Calculated properties

lead dibromide (Pnma), nanosheet, 2-layer-thick film
functional: DFT-LDA
ionization energy: 7.1 eV

aluminium nitride(10-10), slab thickness = 13.5 Å
functional: SCAN
ionization energy: 5.9 eV
measured: AlN (P63mc): ionisation energy 9.5 eV (air-exposed epitaxial film, unchanged after sputter and anneal, synchrotron ARUPS)

Pb4SnSe5 (I4/mmm), (100) surface, 4.3 Å film
functional: HSE
ionization energy: 5.0 eV

MnPtS₃Se, nanosheet
functional: WC
remark: doubtful
ionization energy: 6.1 eV

WSeS (C2/m), sheet, 1 layer
functional: r2SCAN+D3(BJ)
ionization energy: 5.6 eV

MgSnSSe (R3m), (11-20) surface, 7.8 Å film
functional: HSE06@PBE
ionization energy: 5.0 eV

GaO₃Sc(1 0 0) (C2/m), slab thickness = 12.5 Å
functional: GGA-PBE
ionization energy: 6.5 eV

trigonal yttrium oxide sulfide(11-20), slab thickness = 7.6 Å
functional: GGA-PBE
ionization energy: 4.6 eV